First-principles data

When Pd solute atom at the [1-10]-axis Σ11 symmetric tilt CSL boundary on the (113) plane of fcc Cu (1 solute atom per 0.85 nm²) is calculated with r2SCAN meta-GGA (remark: this method missed its lab check), the impurity segregation energy from substitutional solution in bulk copper, energetically most favourable site (negative if bound) is -0.13 eV.
When magnesium at the coincidence-lattice interface of copper (111) with the (0001) face of β-phase Si3N4 (area per solute 0.50 nm², supercell with 9:1 surface cells, rotation angle 0°, in-plane strains in Si3N4 of -0.3% and -0.3%) is calculated with DFT (PBEsol) (remark: not checked against measurements; an idealized interface, with no sites tried inside the Si3N4), the impurity segregation energy from substitutional solution in bulk copper, energetically most favourable site (negative if bound) is -0.70 eV.
We ran r2SCAN meta-GGA on palladium at the coincidence-lattice interface of copper (111) with the titanium-terminated (111) face of TiN (solute on an Cu site, 1.1 Å from the interface, 0.66 nm²/solute, 4:3 matched surface cells, rotated 30°, TiN strained by -2.4%/-2.4%) (remark: not checked against measurements; an idealized interface, with no sites tried inside the TiN) and found that its impurity segregation energy with respect to the substitutional position in bulk Cu (negative = attractive) is -0.08 eV.
We ran RPBE on interfacial P in the coincidence cell of Cu(111) on Ta-terminated trigonal Ta2N(0001) (area per solute 0.72 nm², supercell with 13:9 surface cells, rotation angle 13.9°, in-plane strains in Ta2N of -1.2% and -1.2%) (remark: not checked against measurements; an idealized interface, with no sites tried inside the Ta2N) and found that its impurity segregation energy from substitutional solution in bulk copper, energetically most favourable site (negative if bound) is -0.87 eV.
When gallium segregated at the Cu(111)∥Ru(0001) coincidence interface (area per solute 0.72 nm², surface cell ratio 13:12, relative rotation 16.1°, residual Ru strain -2.7% / -2.7%) is calculated with DFT (PBEsol) (remark: not checked against measurements; an idealized interface, with no sites tried inside the Ru), the impurity segregation energy from substitutional solution in bulk copper, energetically most favourable site (negative if bound) is -0.30 eV.
When Bi at the coincidence interface of Cu(111) with two sheets of graphene (one solute atom per 0.66 nm², matched at 12:13 surface cells, rotated by 16.1°, graphene strained by -1.5% and -1.5%) is calculated with r2SCAN+rVV10 (remark: not checked against measurements; an idealized interface, with no sites tried inside the graphene), the impurity segregation energy from substitutional solution in bulk copper, energetically most favourable site (negative if bound) is -2.20 eV.
When interfacial Zn in the Cu(111)/Ta-TaN(0001) coincidence interface (Ta-terminated TaN, WC structure type) (solute on an Cu site, 1.1 Å from the interface, 0.66 nm²/solute, 4:3 matched surface cells, rotated 30°, TaN strained by -0.6%/-0.6%) is calculated with r2SCAN meta-GGA (remark: not checked against measurements; an idealized interface, with no sites tried inside the TaN), the impurity segregation energy with respect to the substitutional position in bulk Cu (negative = attractive) is -0.06 eV.